Relaxed structures from a DFT study of interstitial O near the interface of orthorhombic Hf0.5Zr0.5O2(100) on amorphous SiO2

They can include metastable forms and reference structures, such as a clean host or a free molecule. Learned potentials proposed many of the starting structures, and made any amorphous part.

A periodic cell (Hf25O175Si37Zr25, charge -2), relaxed in r2SCAN:
262
Lattice="11.3069 0 0 0.0483 11.343 0 0 0 25.8547" pbc="T T T"
O 9.669 8.007 0.02
O 11.187 10.27 0.026
O 6.726 1.066 0.12
O 9.299 1.869 0.245
O 2.871 6.023 0.164
O 0.331 6.796 0.322
O 4.932 7.658 0.251
O 7.248 8.854 0.262
O 4.88 4.134 0.366
O 2.435 10.936 0.399
Zr 9.095 4.129 0.929
Zr 2.401 1.85 0.972
Hf 1.082 4.985 0.95
Hf 3.547 9.33 1.12
Zr 11.279 8.619 1.211
Hf 5.894 2.783 1.33
Zr 4.63 5.833 1.311
Zr 6.819 10.713 1.282
Hf 10.447 0.615 1.435
Hf 8.212 7.408 1.41
O 8.784 10.742 1.725
O 4.237 1.606 1.775
O 10.901 3.684 1.796
O 6.582 6.2 1.838
O 1.847 8.448 1.879
O 7.665 3.325 2.386
O 2.002 3.42 2.42
O 5.307 10.089 2.418
O 0.919 1.094 2.462
O 8.878 5.614 2.56
O 9.893 7.934 2.569
O 6.464 1.032 2.712
O 3.169 5.591 2.655
O 4.13 7.928 2.691
O 11.016 10.247 2.687
O 0.672 6.126 2.921
O 5.257 4.049 2.96
O 7.463 8.668 2.971
O 2.994 10.724 3.026
O 9.759 1.627 3.083
Zr 4.594 0.519 3.642
Zr 0.231 2.862 3.62
Zr 7.037 5.126 3.645
Zr 2.392 7.332 3.645
Zr 9.248 9.701 3.747
Hf 7.924 1.815 4.011
Hf 3.401 4.088 4.018
Hf 10.277 6.306 4.02
Hf 5.631 8.593 3.995
Hf 1.24 10.888 4.002
O 3.463 1.993 4.443
O 5.792 6.529 4.448
O 10.287 4.24 4.475
O 1.218 8.801 4.489
O 8.047 11.101 4.502
O 0.475 1.292 5.037
O 7.26 3.555 5.015
O 5.022 10.342 5.044
O 2.725 5.821 5.119
O 9.536 8.096 5.063
O 1.644 3.569 5.192
O 8.437 5.835 5.204
O 6.131 1.297 5.292
O 3.934 8.082 5.309
O 10.694 10.382 5.268
O 9.135 2.003 5.725
O 4.652 4.261 5.687
O 0.161 6.526 5.694
O 6.929 8.812 5.682
O 2.437 11.079 5.73
Zr 2.265 1.82 6.301
Zr 9.063 4.084 6.298
Zr 4.537 6.346 6.32
Zr 0.047 8.634 6.302
Zr 6.796 10.897 6.315
Hf 10.324 0.629 6.631
Hf 8.089 7.425 6.616
Hf 5.808 2.875 6.657
Hf 1.339 5.143 6.66
Hf 3.602 9.68 6.676
O 10.923 3.973 7.107
O 6.386 6.245 7.097
O 1.894 8.525 7.116
O 8.645 10.806 7.143
O 4.09 1.723 7.181
O 0.797 1.137 7.635
O 7.579 3.417 7.643
O 9.865 7.941 7.646
O 3.114 5.664 7.697
O 5.362 10.229 7.682
O 8.736 5.686 7.821
O 11.009 10.221 7.835
O 6.464 1.148 7.921
O 1.979 3.399 7.875
O 4.21 7.997 7.968
O 0.72 6.26 8.328
O 9.723 1.731 8.368
O 5.186 3.949 8.384
O 7.467 8.531 8.353
O 2.996 10.829 8.404
Zr 0.146 2.92 8.935
Zr 6.905 5.221 8.935
Zr 9.177 9.709 8.909
Zr 4.686 0.655 9.006
Zr 2.447 7.414 8.954
Hf 10.165 6.397 9.22
Hf 1.149 10.899 9.202
Hf 7.887 1.882 9.293
Hf 3.388 4.081 9.376
Hf 5.673 8.67 9.389
O 10.232 4.334 9.727
O 5.672 6.605 9.728
O 1.219 8.826 9.65
O 8.147 11.192 9.894
O 3.457 1.972 10.068
O 0.481 1.29 10.212
O 7.257 3.645 10.242
O 2.75 5.862 10.282
O 9.562 8.134 10.25
O 5.07 10.454 10.28
O 8.384 5.942 10.402
O 10.649 10.387 10.362
O 1.553 3.599 10.47
O 6.129 1.408 10.551
O 3.951 8.239 10.789
O 4.611 4.327 11.046
O 0.063 6.567 10.965
O 9.068 2.116 11.051
O 6.967 8.882 11.052
O 2.076 10.93 11.137
Zr 0.103 8.667 11.445
Zr 8.949 4.175 11.485
Zr 2.01 1.716 11.62
Zr 4.505 6.418 11.644
Hf 9.962 0.411 11.713
Zr 6.702 10.924 11.668
Hf 1.223 5.218 11.879
Hf 8.219 7.461 11.945
Hf 5.793 2.979 12.037
O 6.476 6.263 12.18
O 10.945 3.999 12.291
O 1.791 8.366 12.329
Hf 3.233 9.728 12.291
O 8.431 11.027 12.572
O 11.238 1.573 12.819
O 2.904 5.921 12.825
O 3.412 0.77 12.92
O 7.281 3.849 12.876
O 9.915 8.152 12.918
O 10.976 10.317 12.946
O 2.114 3.298 12.99
O 8.92 5.666 12.96
O 6.033 1.167 13.075
O 5.161 10.259 13.117
Si 10.787 2.974 13.549
O 4.603 3.342 13.608
O 4.778 7.198 13.637
O 7.403 7.944 13.746
Si 4.769 0.403 13.772
O 0.743 5.826 13.804
Si 6.31 6.772 13.791
O 9.225 3.256 13.856
Si 10.342 9.276 14.026
Si 8.241 4.718 14.153
Si 3.145 3.48 14.262
O 2.734 9.838 14.251
Si 2.226 6.112 14.352
O 6.828 5.508 14.682
O 0.273 2.94 14.942
O 0.294 8.777 14.886
O 2.891 4.843 15.105
O 9.198 9.626 15.119
Si 1.872 8.921 15.239
O 2.436 7.403 15.288
O 4.781 0.637 15.394
O 2.908 2.341 15.415
O 9.083 5.053 15.549
O 0.565 0.43 16.006
Si 0.071 1.957 16.194
Si 4.149 1.849 16.308
O 9.776 1.808 16.497
O 5.162 3.122 16.511
O 9.666 7.465 16.612
Si 9.259 9.033 16.636
Si 9.61 5.86 16.813
O 1.781 9.571 16.756
Si 0.598 10.605 17.147
O 7.618 3.066 17.3
O 11.024 5.184 17.278
O 0.769 2.738 17.428
O 7.812 9.213 17.41
O 10.444 9.889 17.37
Si 6.145 3.554 17.716
O 3.707 1.449 17.837
Si 8.9 2.231 17.778
O 6.189 5.127 18.149
O 8.729 5.601 18.141
Si 11.248 3.88 18.217
O 0.817 0.072 18.536
O 8.365 0.916 18.552
O 9.865 3.15 18.712
Si 7.11 8.959 18.869
O 5.656 2.714 19.022
Si 7.41 5.834 18.989
O 5.497 9.093 19.184
Si 4.296 1.88 19.299
O 7.338 7.416 19.255
O 0.79 4.286 19.506
O 1.385 6.903 19.739
Si 8.533 0.103 19.931
O 7.815 10.025 19.87
O 0.624 9.377 20.009
Si 0.363 10.957 19.995
O 4.678 0.541 20.103
O 10.119 11.201 20.256
O 3.37 2.72 20.362
O 7.534 5.141 20.443
Si 1.253 5.459 20.465
O 3.137 8.786 20.465
Si 1.606 8.267 20.586
Si 4.749 8.837 20.619
O 1.081 0.417 21.15
O 7.978 1.012 21.131
O 2.712 5.146 21.052
O 5.16 4.374 21.209
O 5.236 7.48 21.364
Si 3.652 3.916 21.453
Si 4.728 0.205 21.688
Si 6.652 4.673 21.705
O 0.218 5.584 21.706
O 5.16 9.988 21.692
O 1.079 8.016 22.107
O 7.312 3.326 22.285
O 3.326 0.422 22.406
Si 7.284 1.723 22.372
O 5.779 1.149 22.473
Si 1.752 0.656 22.581
O 6.533 5.813 22.855
Si 0.468 6.699 22.857
Si 5.481 7.049 22.911
O 3.47 3.634 23.047
O 1.448 2.146 23.144
O 8.102 1.387 23.737
O 4.103 6.693 23.661
O 10.407 6.839 23.695
O 1.264 10.933 23.687
O 6.163 8.254 23.771
O 1.628 6.27 23.872
Si 2.554 2.855 24.145
Si 2.847 6.981 24.687
O 3.325 1.729 24.988
Si 7.925 1.898 25.244
O 2.679 8.509 25.172
Si 10.184 6.469 25.279
Si 5.857 8.693 25.281
Si 1.141 11.107 25.275
O 1.885 3.602 25.474
O 10.681 4.819 25.503
O 7.439 3.405 25.591
O 5.188 10.12 25.657
O 0.584 1.235 25.779
O 8.632 5.915 25.802

A periodic cell (Hf25O175Si37Zr25), relaxed in r2SCAN:
262
Lattice="11.3069 0 0 0.0483 11.343 0 0 0 25.8547" pbc="T T T"
O 9.667 7.99 -0.002
O 11.178 10.264 0.023
O 6.716 1.066 0.142
O 2.858 6.016 0.141
O 4.928 7.655 0.223
O 9.293 1.88 0.287
O 0.328 6.78 0.301
O 7.247 8.844 0.257
O 4.862 4.116 0.381
O 2.431 10.927 0.393
Zr 9.099 4.118 0.929
Hf 1.078 4.976 0.939
Zr 2.402 1.836 0.961
Hf 3.543 9.311 1.077
Zr 11.28 8.6 1.181
Hf 5.891 2.775 1.338
Zr 4.624 5.837 1.28
Zr 6.818 10.699 1.267
Hf 10.451 0.601 1.427
Hf 8.213 7.392 1.388
O 8.784 10.73 1.728
O 4.239 1.589 1.775
O 10.904 3.682 1.81
O 6.578 6.188 1.838
O 1.846 8.439 1.876
O 7.669 3.313 2.407
O 2.007 3.401 2.436
O 5.308 10.077 2.402
O 0.921 1.078 2.456
O 9.896 7.918 2.549
O 3.178 5.575 2.64
O 8.879 5.6 2.563
O 6.471 1.016 2.725
O 4.145 7.905 2.651
O 11.021 10.226 2.678
O 0.679 6.116 2.917
O 5.266 4.023 2.983
O 7.47 8.657 2.963
O 2.999 10.708 3.022
O 9.77 1.611 3.096
Zr 4.59 0.504 3.618
Zr 0.241 2.844 3.608
Zr 7.04 5.107 3.632
Zr 2.404 7.32 3.611
Zr 9.251 9.686 3.713
Hf 7.933 1.805 4.001
Hf 3.407 4.069 4.003
Hf 10.284 6.292 3.998
Hf 5.633 8.578 3.953
Hf 1.242 10.871 3.975
O 3.47 1.975 4.443
O 5.795 6.517 4.448
O 10.307 4.229 4.494
O 1.22 8.781 4.487
O 8.067 11.089 4.507
O 0.486 1.27 5.026
O 7.273 3.543 5.037
O 9.549 8.081 5.046
O 5.042 10.324 5.025
O 2.73 5.801 5.109
O 1.655 3.545 5.216
O 8.447 5.819 5.197
O 6.149 1.282 5.305
O 3.918 8.07 5.25
O 10.695 10.369 5.263
O 9.144 1.997 5.742
O 4.661 4.238 5.696
O 0.162 6.508 5.702
O 6.939 8.797 5.664
O 2.451 11.066 5.71
Zr 2.283 1.79 6.277
Zr 9.086 4.07 6.282
Zr 4.551 6.332 6.271
Zr 0.051 8.618 6.265
Zr 6.831 10.879 6.276
Hf 10.347 0.617 6.602
Hf 5.833 2.863 6.641
Hf 1.338 5.121 6.643
Hf 8.102 7.412 6.576
Hf 3.63 9.665 6.605
O 10.931 3.948 7.142
O 6.411 6.214 7.081
O 1.903 8.542 7.117
O 4.114 1.714 7.173
O 8.662 10.811 7.153
O 0.809 1.109 7.601
O 9.87 7.938 7.634
O 7.601 3.41 7.688
O 3.12 5.64 7.684
O 5.383 10.216 7.652
O 8.761 5.671 7.818
O 11.014 10.203 7.829
O 6.508 1.136 7.944
O 1.972 3.372 7.917
O 4.254 7.965 7.852
O 0.725 6.251 8.327
O 7.491 8.542 8.317
O 9.749 1.725 8.404
O 5.209 3.935 8.392
O 3.037 10.793 8.375
Zr 0.161 2.866 8.943
Zr 6.916 5.202 8.888
Zr 2.476 7.428 8.872
Zr 9.191 9.725 8.884
Zr 4.726 0.62 8.953
Hf 10.182 6.415 9.167
Hf 1.192 10.815 9.151
Hf 7.916 1.891 9.314
Hf 3.391 4.042 9.323
Hf 5.679 8.688 9.28
O 1.173 8.758 9.647
O 5.665 6.594 9.655
O 10.282 4.342 9.782
O 8.226 11.238 9.938
O 3.516 1.958 9.995
O 0.603 1.202 10.126
O 2.693 5.822 10.242
O 9.574 8.145 10.236
O 7.276 3.662 10.347
O 5.122 10.44 10.253
O 8.379 5.958 10.373
O 10.683 10.377 10.383
O 3.86 8.197 10.536
O 6.154 1.419 10.583
O 1.579 3.54 10.605
O 6.987 8.918 10.945
O 4.627 4.304 11.007
O 11.284 6.54 11.001
O 9.15 2.168 11.114
O 2.231 10.826 11.131
Zr 9.016 4.241 11.45
Zr 4.431 6.403 11.432
Zr 2.162 1.546 11.519
Zr 0.107 8.655 11.457
Hf 9.995 0.401 11.707
Zr 6.72 10.933 11.67
Hf 1.215 5.27 11.837
Hf 8.217 7.53 11.834
Hf 5.836 2.992 12.013
O 6.362 6.375 12.128
O 1.807 8.219 12.291
Hf 3.336 9.502 12.314
O 10.858 3.987 12.469
O 8.445 11.09 12.585
O 0.246 1.478 12.661
O 2.989 5.816 12.819
O 8.727 5.745 12.949
O 9.875 8.134 12.901
O 3.457 0.971 12.969
O 10.934 10.295 12.992
O 6.065 1.241 13.1
O 7.38 3.742 13.074
O 5.151 10.363 13.104
O 1.905 3.276 13.239
O 4.599 7.734 13.184
Si 0.283 2.904 13.403
O 4.532 3.417 13.533
O 7.281 8.249 13.541
Si 6.086 7.213 13.563
Si 4.787 0.489 13.784
O 0.787 5.845 13.768
Si 7.71 5.049 14.028
Si 10.312 9.214 14.055
O 2.674 9.859 14.172
Si 2.264 6.133 14.315
Si 3.176 3.521 14.358
O 6.438 5.943 14.565
O 11.108 2.824 14.89
O 0.292 8.679 14.853
O 2.901 4.897 15.153
O 2.523 7.444 15.206
Si 1.857 8.931 15.196
O 9.194 9.481 15.195
O 8.59 4.501 15.314
O 4.78 0.679 15.409
O 2.912 2.383 15.48
O 9.017 5.899 15.596
O 0.552 0.446 15.951
Si 11.176 1.882 16.194
Si 4.153 1.858 16.369
O 9.632 1.635 16.601
O 5.152 3.147 16.55
O 1.775 9.591 16.699
Si 9.298 9.132 16.786
Si 9.682 6.057 17.094
O 9.876 7.644 17.088
Si 0.651 10.669 17.142
O 0.658 2.724 17.321
O 10.981 5.128 17.283
O 7.579 3.053 17.41
O 10.451 10.095 17.388
O 7.827 9.287 17.498
Si 6.114 3.569 17.789
O 3.704 1.434 17.877
Si 8.811 2.161 17.886
Si 11.201 3.815 18.229
O 6.189 5.148 18.187
O 8.747 5.556 18.282
O 0.939 0.111 18.523
O 8.222 0.887 18.669
O 9.845 3.073 18.755
Si 7.118 8.97 18.95
O 5.597 2.742 19.079
Si 7.386 5.831 19.077
O 5.503 9.097 19.221
O 7.354 7.417 19.275
Si 4.269 1.863 19.356
O 0.792 4.224 19.478
O 1.321 6.856 19.691
O 0.656 9.369 19.918
Si 8.549 0.062 20.012
O 7.842 9.976 19.996
Si 0.417 10.954 19.955
O 4.688 0.527 20.141
O 10.168 11.212 20.156
O 3.322 2.687 20.405
Si 1.232 5.417 20.437
O 3.125 8.686 20.443
O 7.496 5.131 20.518
Si 1.574 8.222 20.535
Si 4.727 8.792 20.636
O 2.703 5.141 21.012
O 1.107 0.378 21.147
O 8.084 0.961 21.247
O 5.134 4.335 21.25
O 5.261 7.44 21.36
Si 3.616 3.908 21.469
Si 4.724 0.17 21.725
O 0.204 5.532 21.684
O 5.086 9.939 21.726
Si 6.617 4.629 21.771
O 1.005 7.992 22.044
O 7.288 3.279 22.323
O 3.332 0.446 22.44
Si 7.305 1.677 22.428
O 5.816 1.065 22.507
Si 1.751 0.641 22.586
Si 0.434 6.671 22.819
O 6.496 5.766 22.918
Si 5.478 7.029 22.916
O 1.42 2.125 23.149
O 3.411 3.661 23.063
O 4.08 6.713 23.645
O 10.379 6.796 23.671
O 1.262 10.911 23.683
O 8.125 1.366 23.793
O 1.605 6.279 23.839
O 6.177 8.238 23.757
Si 2.519 2.845 24.145
Si 2.82 6.978 24.663
O 3.31 1.727 24.985
O 2.651 8.502 25.169
Si 7.923 1.896 25.279
Si 10.175 6.448 25.258
Si 5.865 8.687 25.259
Si 1.136 11.096 25.266
O 1.863 3.586 25.485
O 10.674 4.8 25.504
O 7.428 3.401 25.617
O 5.193 10.113 25.637
O 0.578 1.223 25.777
O 8.626 5.899 25.799

A periodic cell (Hf25O175Si37Zr25), relaxed in r2SCAN:
262
Lattice="11.3069 0 0 0.0483 11.343 0 0 0 25.8547" pbc="T T T"
O 11.163 10.27 0.022
O 6.701 1.075 0.16
O 2.862 6.013 0.151
O 4.936 7.652 0.226
O 9.284 1.887 0.293
O 0.326 6.78 0.302
O 7.252 8.852 0.255
O 4.862 4.125 0.38
O 2.415 10.916 0.387
Zr 9.092 4.122 0.93
Hf 1.079 4.971 0.928
Zr 2.392 1.835 0.965
Hf 3.539 9.301 1.051
Zr 11.271 8.605 1.18
Hf 5.883 2.784 1.342
Zr 4.623 5.839 1.293
Zr 6.807 10.7 1.271
Hf 10.442 0.609 1.428
Hf 8.21 7.399 1.384
O 8.773 10.745 1.732
O 4.228 1.607 1.783
O 10.896 3.689 1.809
O 6.578 6.198 1.839
O 1.84 8.447 1.863
O 7.659 3.326 2.41
O 1.998 3.414 2.432
O 5.288 10.092 2.398
O 0.907 1.092 2.456
O 9.883 7.931 2.546
O 3.168 5.59 2.647
O 8.874 5.61 2.567
O 4.137 7.916 2.642
O 6.459 1.026 2.735
O 11.011 10.236 2.674
O 0.669 6.13 2.919
O 5.255 4.048 2.982
O 7.456 8.679 2.953
O 2.984 10.733 3.029
O 9.759 1.624 3.099
Zr 4.572 0.522 3.619
Zr 0.228 2.862 3.609
Zr 7.033 5.124 3.635
Zr 2.393 7.338 3.606
Zr 9.238 9.705 3.709
Hf 5.62 8.598 3.948
Hf 7.921 1.822 4.004
Hf 3.394 4.088 4.008
Hf 10.277 6.307 3.999
Hf 1.228 10.888 3.974
O 3.459 1.998 4.448
O 5.787 6.539 4.446
O 10.296 4.245 4.499
O 1.203 8.798 4.481
O 8.058 11.108 4.513
O 0.472 1.291 5.024
O 7.26 3.563 5.041
O 9.535 8.1 5.044
O 5.032 10.344 5.026
O 2.716 5.823 5.111
O 1.641 3.566 5.22
O 8.439 5.837 5.207
O 3.902 8.094 5.236
O 6.139 1.303 5.315
O 10.678 10.392 5.261
O 9.13 2.023 5.748
O 4.649 4.262 5.697
O 0.148 6.53 5.704
O 6.926 8.818 5.662
O 2.437 11.092 5.708
Zr 2.267 1.812 6.279
Zr 9.069 4.092 6.288
Zr 4.54 6.36 6.266
Zr 11.339 8.641 6.262
Zr 6.821 10.902 6.278
Hf 10.332 0.641 6.601
Hf 5.821 2.888 6.645
Hf 1.324 5.146 6.645
Hf 8.088 7.435 6.58
Hf 3.619 9.691 6.596
O 6.4 6.232 7.077
O 1.89 8.569 7.104
O 4.099 1.747 7.177
O 10.909 3.986 7.152
O 8.646 10.844 7.161
O 0.788 1.139 7.596
O 9.854 7.963 7.637
O 7.585 3.443 7.698
O 3.106 5.668 7.682
O 5.368 10.249 7.656
O 8.739 5.701 7.846
O 4.248 7.993 7.826
O 10.996 10.229 7.82
O 1.949 3.402 7.924
O 6.495 1.167 7.956
O 0.703 6.273 8.331
O 7.475 8.575 8.311
O 9.729 1.767 8.413
O 5.196 3.967 8.397
O 3.023 10.824 8.364
Zr 6.898 5.234 8.9
Zr 2.458 7.466 8.854
Zr 9.178 9.751 8.883
Zr 4.709 0.653 8.954
Zr 0.132 2.91 8.951
Hf 1.175 10.852 9.138
Hf 10.168 6.436 9.185
Hf 7.899 1.94 9.327
Hf 3.373 4.073 9.316
Hf 5.658 8.729 9.268
O 5.642 6.632 9.631
O 1.148 8.787 9.627
O 10.253 4.369 9.825
O 3.502 1.999 9.994
O 8.243 11.293 9.957
O 0.581 1.243 10.11
O 2.661 5.853 10.233
O 9.559 8.174 10.236
O 5.098 10.473 10.263
O 7.256 3.708 10.371
O 8.369 5.992 10.429
O 10.67 10.408 10.366
O 3.824 8.238 10.472
O 6.137 1.455 10.579
O 1.558 3.571 10.619
O 6.992 8.974 10.928
O 4.609 4.354 11
O 11.272 6.571 11.017
O 2.202 10.873 11.096
O 9.108 2.223 11.154
Zr 4.387 6.455 11.39
Zr 0.102 8.694 11.443
Zr 2.137 1.579 11.51
Zr 8.98 4.291 11.517
Hf 9.961 0.433 11.682
Zr 6.711 10.977 11.671
Hf 1.197 5.295 11.848
Hf 8.201 7.59 11.848
Hf 5.803 3.031 12.007
O 6.326 6.504 12.081
O 1.806 8.278 12.271
Hf 3.324 9.574 12.301
O 10.822 4.027 12.526
O 0.224 1.513 12.623
O 8.434 11.115 12.594
O 2.987 5.844 12.814
O 9.871 8.177 12.898
O 3.443 0.973 12.951
O 10.936 10.341 12.961
O 6.056 1.29 13.097
O 7.297 3.842 13.107
O 8.651 5.822 13.069
O 4.522 7.865 13.077
O 5.16 10.406 13.103
O 1.879 3.295 13.254
Si 0.262 2.91 13.414
O 4.493 3.426 13.521
Si 5.991 7.353 13.498
O 7.231 8.33 13.55
Si 4.781 0.528 13.779
O 0.785 5.889 13.774
Si 7.501 5.19 14.045
Si 10.326 9.269 14.035
O 2.68 9.912 14.166
Si 2.27 6.16 14.309
Si 3.153 3.54 14.367
O 6.153 6.045 14.469
O 0.311 8.733 14.828
O 11.123 2.742 14.902
O 2.885 4.92 15.154
O 2.554 7.479 15.173
Si 1.88 8.96 15.18
O 9.199 9.538 15.163
O 4.779 0.704 15.403
O 2.919 2.408 15.498
O 7.976 5.013 15.604
O 9.408 4.799 15.766
O 0.488 0.342 15.966
Si 11.188 1.813 16.215
Si 4.168 1.879 16.379
O 9.65 1.587 16.637
O 5.189 3.149 16.567
O 9.69 7.384 16.647
Si 9.279 8.963 16.689
O 1.812 9.561 16.705
Si 9.76 5.826 17.029
Si 0.608 10.551 17.148
O 0.697 2.673 17.313
O 7.629 3.023 17.445
O 10.487 9.792 17.393
O 11.177 5.181 17.46
O 7.849 9.142 17.473
Si 6.164 3.547 17.808
O 3.712 1.446 17.882
Si 8.867 2.146 17.926
O 6.244 5.116 18.235
Si 11.311 3.768 18.276
O 8.817 5.54 18.283
O 0.826 0.051 18.511
O 8.3 0.871 18.722
O 9.917 3.066 18.766
Si 7.142 8.886 18.937
O 5.64 2.698 19.085
Si 7.467 5.782 19.101
O 5.523 8.993 19.195
O 7.422 7.362 19.344
Si 4.3 1.841 19.363
O 0.905 4.09 19.553
O 1.35 6.774 19.706
O 0.725 9.31 19.911
O 7.817 9.942 19.96
Si 0.412 10.88 19.976
Si 8.611 11.341 20.043
O 4.688 0.481 20.124
O 10.163 11.062 20.241
O 3.377 2.664 20.433
O 3.164 8.6 20.446
O 7.582 5.068 20.539
Si 1.283 5.343 20.471
Si 1.614 8.147 20.535
Si 4.765 8.72 20.625
O 1.121 0.35 21.128
O 2.754 5.12 21.068
O 8.096 0.884 21.286
O 5.19 4.318 21.25
O 5.303 7.384 21.371
Si 3.678 3.884 21.494
Si 4.733 0.115 21.706
O 0.235 5.469 21.703
O 5.123 9.89 21.693
Si 6.675 4.592 21.782
O 1.029 7.939 22.041
O 7.311 3.226 22.339
O 3.34 0.363 22.434
Si 7.305 1.624 22.443
O 5.809 1.028 22.493
Si 1.765 0.613 22.57
Si 0.453 6.626 22.822
O 6.544 5.728 22.933
Si 5.513 6.983 22.928
O 1.468 2.109 23.124
O 3.483 3.624 23.087
O 4.111 6.669 23.656
O 10.395 6.777 23.667
O 1.243 10.91 23.679
O 8.107 1.319 23.819
O 1.623 6.244 23.849
O 6.196 8.207 23.763
Si 2.549 2.824 24.145
Si 2.841 6.953 24.658
O 3.315 1.701 24.999
O 2.672 8.484 25.146
Si 7.912 1.893 25.289
Si 10.178 6.445 25.256
Si 5.873 8.68 25.255
Si 1.121 11.1 25.261
O 1.874 3.576 25.474
O 10.673 4.796 25.503
O 7.423 3.402 25.614
O 5.195 10.107 25.624
O 0.569 1.227 25.774
O 8.626 5.901 25.8
O 9.667 7.989 25.844
